Within PBEsol, a nanosheet of HfVSe<sub>4</sub> in P2/m (1L) is found to have a net magnetic moment μ of 0.19 μB/atom. Substitutional As on the Se site (As<sub>Se</sub>) in pyrite-type PdSe<sub>2</sub> (x_As = 12.5%) was studied in r2SCAN, where its average DOS within approximately ±0.4 eV of the Fermi level equals 0.516 states/eV per atom. Ti<sub>2</sub>IrPtSi<sub>4</sub> in Pm was studied in PW91, where its average DOS within approximately ±0.4 eV of the Fermi level equals 0.482 states/eV per atom. A nanosheet of HfVS<sub>4</sub> in C2/m (2-layer stack) was studied in PBE, where its average DOS within approximately ±0.2 eV of the Fermi level equals 0.440 states/eV per atom, its spin polarization near E<sub>F</sub> equals 93.06 % and its largest local spin magnetic moment μ<sub>spin</sub> equals 1.053 μ_B. orthorhombic BaCl2 in Pnma was studied in MS2, where its theoretical widest gap in the density of states around E<sub>F</sub> equals 5.553 eV and its theoretical energy separation between the highest filled and lowest empty states equals 5.553 eV. Experiment gives SiO2 (P3121) a band gap of 9.0 eV (quartz, approximate). Within PBE0@PBE, low quartz (SiO<sub>2</sub>) is found to have a theoretical widest gap in the density of states around E<sub>F</sub> of 8.477 eV and a theoretical energy separation between the highest filled and lowest empty states of 8.477 eV. Cs2LiSbI6 in Amm2 was studied in PBE, where its D<sub>calc</sub> equals 4.090 g/cm^3, its nearest-neighbor distance averaged over all atoms equals 3.152 angstrom, its lattice constant a equals 12.82 angstrom, its b lattice parameter equals 8.502 angstrom, its c-axis lattice parameter equals 8.607 angstrom and its mean shortest distance from I to any other atom equals 2.964 angstrom. A nanosheet of HfS<sub>3</sub> in P2<sub>1</sub>/m (1L) was studied in PBE0@PBE, where its electron affinity equals 4.08 eV. Within PBE, PdNiSi<sub>2</sub> in Pmn2<sub>1</sub> (remark: doubtful: it includes the strain energy of another functional's geometry) is found to have an E<sub>f</sub> of -0.44 eV/atom. Within SevenNet-0 (machine-learned potential), MoGeSi in Cmcm is found to have an arithmetic mean of the Voigt and Reuss shear moduli of 43.61 GPa and a VRH Young's modulus of 120.1 GPa. Within SevenNet-l3i5+D3(BJ) (machine-learned potential), Sn substituting for Sb (next to 1 Al and 3 Ga) in InGa2Al2Sb5 in R3m (1 in 20) is found to have a substitution energy E<sub>sub</sub> of 0.17 eV. Zn<sub>2</sub>SeTe in P-4m2 was studied in r2SCAN, where its lattice constant a equals 4.173 angstrom, its c-axis lattice parameter equals 5.876 angstrom, its D<sub>calc</sub> equals 5.474 g/cm^3, its nearest-neighbor distance averaged over all atoms equals 2.522 angstrom and its average distance d<sub>avg</sub> from Te to the 4 nearest atoms equals 2.615 angstrom. A (111) slab of L12 Ni<sub>3</sub>Mn (thickness t = 4.0 Å) was studied in PW91, where its average DOS within approximately ±0.2 eV of the Fermi level equals 1.097 states/eV per atom, its spin polarization near E<sub>F</sub> equals -55.37 % and its largest local spin magnetic moment μ<sub>spin</sub> equals 3.781 μ_B. A (100) slab of MgZnTe<sub>2</sub> in Pmn2<sub>1</sub> (thickness t = 8.9 Å) was studied in LDA+U (remark: doubtful: it includes the strain energy of another functional's geometry), where its surface energy σ equals 0.35 J m-2. Within r2SCAN, the (010) surface of NiAuSn8 in C222 (5.7 Å film) (remark: doubtful: the k-mesh, or the interpolation on it, may be too coarse) is found to have a work function φ of 4.26 eV. A (11-20) slab of delafossite CuInO<sub>2</sub> (thickness t = 5.0 Å) was studied in HSE06, where its theoretical bandgap equals 1.36 eV.